Computed values

monoclinic SrCaBiTaO6 [P2_1]; r²SCAN; volume per atom: 14.3 Å3/atom
Cs3K2Sr2Ta2O8F3 [C2/m]; PBE0; volume per atom: 23.8 Å3/atom